crystal & symmetry & case & functional & remark & theoretical band gap [eV] \\
\hline
AgBi₂PSe₂ & I4̄m2 & - & r²SCAN+rVV10 & - & 0.00 \\
AsP3 & R3m & -2.25% biaxial strain in the (0001) plane, other dimensions held & HSE06+D3(BJ) & - & 0.00 \\
PtSeTe & - & freestanding sheet & HSE06 & - & 0.91 \\
USbAsO6 & - & sheet, +1% biaxial strain in its plane & r²SCAN+D3(BJ)+SOC & - & 2.06 \\
BrMnS₂Sb & C2/m & -2% (001) biaxial strain & HSEsol & - & 2.05 \\
LaO₆Sc₃ & Imm2 & +1% biaxial strain parallel to (010), zero out-of-plane strain & PBEsol & - & 3.51 \\
Sb₂Sc₂Se₃Te₃ & R3m & - & HSE06+D3 & - & 0.88 \\
Hg3Zn3Se4Te2 & P3m1 & +3% biaxial strain in the (0001) plane & r²SCAN+D3(BJ) & - & 0.00 \\
In₂Ni₃Te₂ & C2/m & +1.5% (100) biaxial strain & vdW-DF-C09 & - & 0.00 \\
B₄N₂PSb & Cm & - & rev-vdW-DF2 & - & 0.00 \\
CoGeMn & I4mm & - & r2SCAN & doubtful: it relaxed to a cell whose proportions differ from the given one's by over 8% & 0.00 \\
AuAl2S3I & Cm & - & HSE06 & - & 2.31 \\
Co₂Si₂Y & I4/mmm & 5 GPa & PBEsol+DMFT & - & 0.00 \\
HfSe₆Ti₂ & C2/m & - & r²SCAN+rVV10 & - & 0.00 \\
Ge₃Pb₆Sn & I4̄m2 & +1.5% (001) biaxial strain & BLYP & - & 0.00 \\
C₆Ge₃Pb & R3m & - & revTPSS & - & 0.00 \\